Simulation summary

| formula | space group | system | functional | result |
|---|---|---|---|---|
| Sr2PdO3 (strontium palladium oxide) | No. 71 | - | hybrid DFT (HSE06) | minimum direct CB1–CB2 splitting near the CBM (HSE06, up to 5 eV) 2.63 eV; limited electron density-of-states effective mass (HSE06) 0.86 mₑ |
| TlYTe2 (thallium yttrium telluride) | No. 166 | (0001) slab | r²SCAN+rVV10 | ionisation energy 3.87 eV |
| HfTa2Nb intermetallic | No. 216 | - | DFT (r2SCAN) | average volume per atom 18.8 A^3/atom |
| ordered Mg0.75Cd0.25O | No. 31 | - | hybrid DFT (HSE06) | largest principal value of the lattice thermal conductivity tensor at 300 K (HSE06, phonon BTE) 25.71 W m-1 K-1 |
| SiAsH | No. 160 | - | HSE06+D3 | calculated minimum direct band gap 3.27 eV; density 3.22 g cm⁻³; decomposition energy ΔE_d (compound minus competing phases) 79 meV atom⁻¹ |
| In2TeSe4 | No. 87 | - | r²SCAN+rVV10 | rigidity modulus 18 GPa; Young modulus 44 GPa |
| Sr3Al2Ge2 (strontium aluminum germanide) | No. 71 | - | DFT (r2SCAN) | formation energy per atom -0.60 eV per atom |
| ordered In0.25Al0.75Sb | No. 156 | - | r²SCAN+rVV10 | density 4.65 g cm⁻³; decomposition energy ΔE_d (compound minus competing phases) 20 meV atom⁻¹; cohesion energy 3.34 eV per atom |